1. a-InGaZnO4 cooled at a rate of 3 × 10¹² K/s, O atom (neighbours Zn at 1.99 Å (which has 4 O), Zn at 2.00 Å (4 O), Ga at 2.06 Å (5 O), In at 2.25 Å (5 O); 2.3 Å from the defect) at an O vacancy (charge +2; the missing O was bonded to 1 In, 1 Ga and 2 Zn; nearest metals Zn at 1.8 Å, Zn at 1.8 Å, Ga at 2.7 Å, In at 3.0 Å and Zn at 3.0 Å): HSE06 on r2SCAN geometries (remark: such values missed their lab check; a learned potential made the glass; includes a lasting rearrangement of the glass; the sign means little, as η is near 1) oxygen-17 quadrupolar coupling C_Q 2.88 MHz, EFG asymmetry parameter η 0.92
2. the 180° domain wall on (10-10) in wurtzite Ga0.833Y0.167N, the zigzag inversion boundary IDB*, one random arrangement of 216 sites: PBEsol on r2SCAN+rVV10 geometries (remark: not checked against measurements) σDW 223 mJ/m², mean domain-wall motion barrier (rigid planar wall, one step) 436 mJ/m²
3. a-Si3N4 surface bearing 4.3 NH2 groups and 4.3 NH groups per nm², reaction Mo(CO)6 → Mo(CO)5* + CO at a full inhibitor layer of 2,2,6,6-tetramethyl-3,5-heptanedione (enol) (bound by Hthd + NH2* → C11H19O2* + NH3; 1.7 per nm²), less one molecule per cell,, 10 Pa gas pressure, 1.16 nm² cell: transition-state theory on optB88-vdW//r2SCAN+rVV10 (remark: not checked against measurements; its edge-sharing tetrahedra may be unusually reactive; one patch of a glass that a learned potential made; the reference layer relaxed to a lower form; the slab has a lower form; with estimated vibrations) log10 of the net rate per site in s⁻¹ at 150 °C, ignoring competing reactions -5.6, log10 of the net rate per site in s⁻¹ at 250 °C, ignoring competing reactions -4.6, log10 of the net rate per site in s⁻¹ at 350 °C, ignoring competing reactions -3.9
4. the reaction AlH2(hfac)* → AlH(hfac)* + H* on Rh(111), hfac: hexafluoroacetylacetonate: optB88-vdW//rev-vdW-DF2 (remark: the same calculation in rev-vdW-DF2 missed its lab check; the barrier may be too low, as DFT didn't follow the whole path) reaction barrier measured from the adsorbed reactant 0.04 eV, transition-state energy relative to the gas-phase reactant -2.95 eV
5. amorphous In-Ga-Zn-O (In:Ga:Zn = 1:3:2), O atom (bonded to 2 Ga and 2 Zn; to 2 Ga and 1 Zn without the defect; 3.46 Å from the defect) at interstitial H (charge -1; as H on metal; nearest metals Ga at 1.6 Å, Ga at 2.4 Å, Zn at 2.4 Å, Ga at 2.8 Å and Zn at 2.9 Å): HSE06 on r2SCAN geometries (remark: such values missed their lab check; a learned potential made the glass; usually not the lowest form at this charge; includes a lasting rearrangement of the glass) oxygen-17 quadrupolar coupling C_Q -3.59 MHz
6. α-cristobalite SiO2(101) at a single-silanol coverage of 4.9 groups/nm², etch step (*O)3SiBr + HCl(g) → (*O)2SiBrCl + *OH (HCl breaking the Si-O back bond), 1.63 nm² supercell: transition-state theory on HSE06-D3(BJ)//r2SCAN+rVV10 (remark: r2SCAN+rVV10 missed its lab check on barriers) log10(r/s⁻¹) for barrier crossing per vacant site from the gas at 1 Torr and 25 °C -23.0, log10(r/s⁻¹) for barrier crossing per vacant site from the gas at 1 Torr and 250 °C -12.3, log10(r/s⁻¹) for barrier crossing per vacant site from the gas at 1 Torr and 600 °C -6.5, log10(k/s⁻¹) for barrier crossing from the adsorbed state at 25 °C -18.4, log10(k/s⁻¹) for barrier crossing from the adsorbed state at 250 °C -5.5, log10(k/s⁻¹) for barrier crossing from the adsorbed state at 600 °C 1.4
7. V_N near the Si3N4/Si(001) interface, distance to interface 2 = 1.6 Å, in a-Si3N4, Si coordination number 3: HSE06 hybrid DFT (remark: one site in one model; one charge is only metastable; the glass itself may hold the carrier; this method missed its lab check; includes rebonding) optical (vertical) transition level ε_opt(0→+1) above the valence band edge of Si -0.10 eV, reorganisation energy released in charge state +1 after vertical charge transition from 0 2.20 eV, configuration-coordinate difference ΔQ between the +1 and 0 charge states 6.9 amu^½ Å
8. dissociation of adsorbed Nb(N(CH3)2)4 into adsorbed Nb(N(CH3)2)3 and N(CH3)2 on Si-terminated NbSi2(10-12): r2SCAN+rVV10//rev-vdW-DF2 (remark: this method puts whole depositions too far uphill) ΔrE for separately adsorbed species -2.14 eV
9. bare Co(0001) as against amorphous SiO2 with 4.1 × 10¹⁴ OH/cm², initial uptake of HfCl4 after the inhibitor ethanol (100 Pa; a layer with a one-molecule gap in each cell wherever it stays), precursor partial pressure 10 Pa: transition-state theory on rev-vdW-DF2//r2SCAN+rVV10 (no better than guessing on published processes) (remark: this method missed its lab check on sticking probabilities; first steps on ideal surfaces, not a film's selectivity; one patch of a glass that a learned potential made; the slab has a lower form; this approach missed its lab check on selectivity; uptake on Co(0001) is rough) log10 of the uptake rate ratio of Co(0001) to SiO2 at 250 °C -5.8
10. CH3CHCHCH2 adsorbed on Ru(0001): rev-vdW-DF2 shortest C-Ru distance (adsorbate C, surface Ru) 2.15 Å, length of the longest C-C bond within the adsorbed species 1.51 Å
11. bcc Mo(110) / R-3m CaSi2(11-20) junction, written bottom/top, 10:1 surface unit cells matched, mismatch strain up to 1.4%, each crystal twisted by 1° from the previous one (close-packed rows): r2SCAN meta-GGA (remark: an idealized interface) interface interlayer spacing, Mo below, CaSi2 above 2.15 Å, shortest interfacial Mo–Si bond length, lower Mo to upper CaSi2 2.51 Å, shortest interfacial Mo–Ca bond length, lower Mo to upper CaSi2 3.01 Å
12. product complex of the gas-phase ligand exchange MoO2Cl2 + Al(N(CH3)2)3 → MoO2(N(CH3)2)Cl + Al(N(CH3)2)2Cl, total electron spin 0: ωB97X-D3(BJ) ΔS with respect to the free reactants at 298 K and 1 bar -196.1 J/(mol K), internuclear distance R(Mo–N) of the additional bond between the two reactant fragments 2.23 Å, Mo-N MBO (additional reactant–reactant bond) 0.52, internuclear distance R(O–Al) of the additional bond between the two reactant fragments 1.80 Å, O-Al MBO (additional reactant–reactant bond) 0.81, Σq_Hirshfeld (atoms of reactant 1) -0.31 e